Simulation summary

crystal	symmetry	theory	density [g/cm³]	energy above competing phases [meV/atom]
C₂Ho₂Te	C2/m, #12	hybrid DFT (HSE06)	8.27	-7